According to RPBE//rev-vdW-DF2, CH2CCH/Ir(111) (remark: the same calculation in rev-vdW-DF2 missed its lab check) has a formation energy (reference species: CH4(g), H2(g)) of 3.54 eV. According to RPBE//rev-vdW-DF2, SiCl2N(C(CH3)(NCH(CH3)2))(CH(CH3)2) adsorbed on Ni-terminated δ-Ni2Si(100) (axes b < a < c) (remark: the same calculation in rev-vdW-DF2 missed its lab check) has a formation energy with respect to gaseous CH4, NH3, SiH4, HCl and H2 of 6.61 eV. At the optB88-vdW//rev-vdW-DF2 level, the SiH2CH3 adsorbate on the Co/Si-terminated CoSi(100) facet (remark: the same calculation in rev-vdW-DF2 missed its lab check) shows a ΔE_f (vs. CH4(g), SiH4(g), H2(g)) of -0.86 eV. According to HSE06, interstitial hydrogen near the interface between amorphous HfO2 and the underlying amorphous InGa3Zn2O8 (d = 1.9 Å from interface 2 into a-InGa3Zn2O8, bonding: 1 O (q = +1), 1 In (q = -1), E_F = VBM of a-InGa3Zn2O8, reference: molecular H2) (remark: one site in one model; includes a wider rearrangement of the stack; not checked against measurements) has an E_form(q = +1) of -3.44 eV. At the RPBE//rev-vdW-DF2 level, CH3CH(CH2)OH/Co(0001) (remark: the same calculation in rev-vdW-DF2 missed its lab check) shows a ΔE_f (vs. CH4(g), H2O(g), H2(g)) of 3.61 eV. According to r2SCAN+rVV10//rev-vdW-DF2, MoCp adsorbed on Mo(111) (remark: the same calculation in rev-vdW-DF2 missed its lab check) has a formation energy with Mo(s), CH4(g) and H2(g) as reference states of 3.80 eV. At the RPBE//rev-vdW-DF2 level, Rh(acac)2 adsorbed on Si-terminated MnP-type RhSi(011) (axes b < a < c) (acac: acetylacetonate) (remark: the same calculation in rev-vdW-DF2 missed its lab check) shows a formation energy w.r.t. Rh(s) + CH4(g) + H2O(g) + H2(g) of 11.92 eV. At the HISS level, a single N-for-O substitution in amorphous-phase Ga2O3 (in place of an O atom that had three Ga neighbors at 1.83, 1.93 and 1.95 Å, Fermi level at the bottom of the conduction band, with 1/2 N2 and 1/2 O2 as references) (remark: a learned potential made the glass; not checked against measurements, and a related check on crystals missed; one site in one model) shows an E_form, charge state +1 of 6.75 eV and an E_form, charge state -1 of 2.62 eV. According to HSE06, the O-site F dopant in amorphous InGaZnO (In/Ga/Zn = 3/2/1) (average over sites, Fermi energy at the conduction band bottom, with respect to ½F2 and ½O2) (remark: a learned potential made the glass; not checked against measurements) has an E_form, charge state +1 of -0.97 eV. According to r2SCAN+rVV10//rev-vdW-DF2, the Ti(HF)NF3 adsorbate on the N/Ti-terminated TiN(100) facet (remark: the same calculation in rev-vdW-DF2 missed its lab check; some starts fell apart, so it may be short-lived) has a formation energy w.r.t. Ti(s) + HF(g) + NH3(g) + H2(g) of -8.30 eV. At the rev-vdW-DF2 level, Ni(CH3CH(CH3)NC(CH2)NCH(CH3)CH3) adsorbed on Si-terminated NiSi2(111) (remark: this method missed its lab check) shows a formation energy w.r.t. Ni(s) + CH4(g) + NH3(g) + H2(g) of 5.66 eV. At the rev-vdW-DF2 level, the AlH(CH3)2Cl adsorbate on the Al/Ir-terminated IrAl(110) facet (remark: this method missed its lab check; a bond is so stretched that an adsorbate may be little more than its pieces) shows a formation energy w.r.t. Al(s) + CH4(g) + HCl(g) + H2(g) of -2.32 eV. At the optB88-vdW//rev-vdW-DF2 level, CF3/Cu(111) (remark: the same calculation in rev-vdW-DF2 missed its lab check) shows a ΔE_f (vs. HF(g), CH4(g), H2(g)) of 2.64 eV. At the DD-PBE0 level, the N_O defect in amorphous InGaZnO4 with a low mass density of 5.24 g cm⁻³ (O site, pre-defect bonds 1.80/1.87 Å to Ga and 1.95 Å to Zn, E_F = E_C, vs. ½N2 and ½O2) (remark: a learned potential made the glass; not checked against measurements, and a related check on crystals missed; one site in one model) shows an E_form, charge state +1 of 6.70 eV and an E_form, charge state -1 of 3.62 eV. At the HISS level, interstitial Cl in amorphous In-Ga-Zn oxide (In:Ga:Zn = 3:1:1) (at a site where it rests at charge -1 as a chloride ion, with Cl bonded to In at 2.60 Å, In at 2.76 Å, In at 2.80 Å, In at 2.91 Å, Fermi level at the conduction band minimum, against ½Cl2) (remark: a learned potential made the glass; not checked against measurements; one site in one model) shows an E_form, charge state -1 of -0.99 eV. At the HISS level, an O vacancy in amorphous In-Ga oxide (In:Ga = 2:1) (mean over sites, Fermi level at the conduction band minimum, against ½O2) (remark: a learned potential made the glass; not checked against measurements; some of its traps are shallow in r2SCAN, and may ionise in a larger cell) shows an E_form, charge state 0 of 3.98 eV.